Computed values

PBE0-D3(BJ)/SMD//B3LYP-D4 with no outer waters run on solution equilibrium Br^- + [Co(H2O)6]^3+ <=> [CoBr(H2O)5]^2+ + H2O with water as the solvent (remark: the same calculation in ωB97M-V/SMD missed its lab check; the method's mean absolute error on like measurements is 10.0 log units; a species may have a lower form) finished: log10 K_assoc at T = 25 °C = 12.8